First-principles data

Crystal & Symmetry & Theory & Calculated band gap [eV] \\
\hline
Re$_{3}$SnGe$_{2}$ & P6/mmm & HSE12s & 0.00 \\
Cs$_{2}$KTlCl$_{6}$ & Fm-3m & DFT-r2SCAN & 2.87 \\